First-principles data

crystal & space group & system & method & average electron effective mass [m0] \\
\hline
Ge5Si3 & R3m & +0.75% uniaxial strain along [0001] & PBEsol & 0.27 \\
ZnMg$_{2}$O$_{3}$ & C2/m, #12 & - & PBE+D3(BJ) & 0.30 \\
TaBi$_{2}$SbO$_{8}$ & Cm, #8 & biaxial ε$_{∥}$ = -0.75%, (010) plane & PBEsol & 1.00 \\
TiSnO$_{3}$ & Amm2, #38 & external pressure of 10 GPa & PBEsol & 0.78 \\